Computed values

Task: estimate the GGA-PBEsol result for AuCaPSr (F4̄3m, #216).
Answer: hole eff. mass (directional harmonic avg.) 0.130 m0, Voigt–Reuss–Hill shear modulus 28.81 GPa, Hill Young's modulus E_H 73.66 GPa, C11 118.5 GPa and C12 23.78 GPa